Computed values

HSE06 on r2SCAN geometries predicts that an O vacancy holding one H (charge 0; as H on metal; the missing O was bonded to 2 In, 1 Ga and 1 Zn; nearest metals Ga at 1.8 Å, Zn at 2.0 Å, In at 2.3 Å, In at 3.6 Å and In at 3.7 Å) in amorphous InGaZnO4 generated with a cooling rate of 270 K/ps (remark: not checked against measurements; a learned potential made the glass; this form is never the stable one in HSE06) has a square root of the second central moment of the full EPR spectrum due to In, Ga and H hyperfine interactions of 680.9 mT, a second-moment width √M2 of the full In, Ga and H ESR hyperfine envelope omitting the nucleus with the largest share of M2 of 12.6 mT and an effective fraction of the ~170-atom cell over which the spin is delocalised (participation ratio) of 0.025. HSE06 on r2SCAN geometries predicts that an O vacancy with one H 2.6 Å away (charge 0; as H on metal; the missing O was bonded to 3 In; the metals nearest to the vacant site are In at 2.0 Å, In at 2.1 Å, In at 2.3 Å, Zn at 3.3 Å and Zn at 3.3 Å) in amorphous ternary oxide containing indium and zinc in a mole ratio of 5 to 1 (remark: not checked against measurements; a learned potential made the glass; it may ionize in a larger cell; this form is never the stable one in HSE06) has a square root of the second central moment of the full EPR spectrum due to In, Ga and H hyperfine interactions of 379.6 mT, a second-moment width √M2 of the full In, Ga and H ESR hyperfine envelope omitting the nucleus with the largest share of M2 of 49.6 mT and an effective fraction of the ~170-atom cell over which the spin is delocalised (participation ratio) of 0.042. DFT (r2SCAN) predicts that an O vacancy (charge +1; the missing O was bonded to 1 In and 2 Ga; nearest metals Ga at 1.6 Å, In at 1.8 Å, Ga at 2.6 Å, Ga at 3.3 Å and In at 3.4 Å) in amorphous ternary oxide containing indium and gallium in a mole ratio of 1 to 2 (remark: not checked against measurements; a learned potential made the glass; this form is never the stable one in HSE06) has a square root of the second central moment of the full EPR spectrum due to In, Ga and H hyperfine interactions of 130.7 mT, a second-moment width √M2 of the full In, Ga and H ESR hyperfine envelope omitting the nucleus with the largest share of M2 of 58.3 mT and an effective fraction of the ~180-atom cell over which the spin is delocalised (participation ratio) of 0.044. HSE06 on r2SCAN geometries predicts that an O vacancy with one H 3.0 Å away (charge 0; as H on metal; the missing O was bonded to 3 Ga; the metals nearest to the vacant site are Ga at 1.6 Å, Ga at 1.8 Å, Ga at 2.2 Å, Ga at 3.5 Å and Ga at 3.5 Å) in amorphous ternary oxide containing indium and gallium in a mole ratio of 1 to 5 (remark: not checked against measurements; a learned potential made the glass; this form is never the stable one in HSE06) has a square root of the second central moment of the full EPR spectrum due to In, Ga and H hyperfine interactions of 84.7 mT, a second-moment width √M2 of the full In, Ga and H ESR hyperfine envelope omitting the nucleus with the largest share of M2 of 16.4 mT and an effective fraction of the ~180-atom cell over which the spin is delocalised (participation ratio) of 0.032.